With r2SCAN meta-GGA, we obtain for the (11-26) surface of Y7Pd8PtBi8 (R3m) a surface energy of 1.0 J/m². Calculations on the (-113) surface of Pd13Sn2 (P-1) with RPBE yield a surface energy of 1.0 J/m². Calculations on the (112) surface of LaAuSb2 (P4/nmm) with r²SCAN+rVV10 yield a surface energy of 0.9 J/m². With r2SCAN meta-GGA, we obtain for the (001) NiDySi2 surface (Cmcm) (NSP calculation) a surface energy of 1.5 J/m². Calculations on the (11-3) surface of ZrNi3Si2 (C2/m) (no spin) with r2SCAN meta-GGA yield a surface energy of 2.0 J/m². With r2SCAN meta-GGA, we obtain for the (001) Cd3Pd surface (I4/mmm) a surface energy of 0.9 J/m². With r2SCAN meta-GGA, we obtain for the (150) PtKGe2 surface (Cmcm) (remark: perhaps lowered by a distortion) a surface energy of 0.5 J/m². With r2SCAN meta-GGA, we obtain for the (100) surface of SrNi4Zn8 (I4/mmm) (no spin) a surface energy of 1.1 J/m². With r²SCAN+D4, we obtain for the (20-1) Ta3Te4S2 surface (C2/m) a surface energy of 0.1 J/m². With r2SCAN meta-GGA, we obtain for the (001) surface of BaRh2P2 (I4/mmm) a surface energy of 0.7 J/m². With r2SCAN meta-GGA, we obtain for the (103) AgBaSF surface (P4/nmm) a surface energy of 0.6 J/m². With r2SCAN meta-GGA, we obtain for the (301) surface of Zr2AuBe2 (P4/mbm) a surface energy of 2.2 J/m². Calculations on the (001) BiAgO2 surface (P21/m) with r2SCAN meta-GGA yield a surface energy of 0.1 J/m². With r2SCAN meta-GGA, we obtain for the (30-1) ordered CdGeAs1.5P0.5 surface (C2) a surface energy of 0.6 J/m². With r²SCAN+rVV10, we obtain for the (10-1) surface of Ba4InI3 (P2/c) a surface energy of 0.4 J/m². With r2SCAN meta-GGA, we obtain for the (111) surface of YCuSb2 (P4/nmm) a surface energy of 0.8 J/m². With r2SCAN meta-GGA, we obtain for the (111) ordered Mg0.5Cd0.5Ag surface (Fm-3m) a surface energy of 1.0 J/m². With r2SCAN meta-GGA, we obtain for the (0001) surface of Co2AlGe2 (P-3m1) (no spin) a surface energy of 1.1 J/m². Calculations on the (010) surface of Ca2Ga3 (Immm) with r2SCAN meta-GGA yield a surface energy of 0.7 J/m². With r2SCAN meta-GGA, we obtain for the (111) surface of CrUO4 (Pbcn) a surface energy of 1.2 J/m². With r²SCAN+rVV10, we obtain for the (112) TlBrF surface (P4/mbm) (remark: perhaps lowered by a distortion) a surface energy of 0.2 J/m². With r2SCAN meta-GGA, we obtain for the (201) MnCa2Ge2O7 surface (P-421m) a surface energy of 0.9 J/m². Calculations on the (101) ordered Mg0.5Zn0.5SiAs2 surface (I-4) with r²SCAN+rVV10 yield a surface energy of 0.9 J/m². With r2SCAN meta-GGA, we obtain for the (21-30) Ag4Mg6La surface (P-6m2) a surface energy of 0.9 J/m². Calculations on the (110) CrZn11Cd4Se16 surface (I222) with r2SCAN meta-GGA yield a surface energy of 0.4 J/m². Calculations on the (10-14) MoMg3O6 surface (R3) with r²SCAN+U (remark: may be polar) yield a surface energy of 1.2 J/m². With r2SCAN meta-GGA, we obtain for the (101) Ru5Nb3B2 surface (P4/mbm) a surface energy of 3.2 J/m². With r2SCAN meta-GGA, we obtain for the (110) IrInO4 surface (P2/c) a surface energy of 1.1 J/m². With r2SCAN meta-GGA, we obtain for the (110) Nb5Te4 surface (I4/m) a surface energy of 0.4 J/m². With r2SCAN meta-GGA, we obtain for the (100) G-phase Ni16Ti6Si7 surface (NSP calculation) a surface energy of 2.7 J/m². With r²SCAN+rVV10, we obtain for the (100) surface of U(C2O4)2·2H2O (C2/c) a surface energy of 0.2 J/m². Calculations on the (0001) Bi3Se4 surface (R-3m) with r²SCAN+rVV10 yield a surface energy of 0.2 J/m².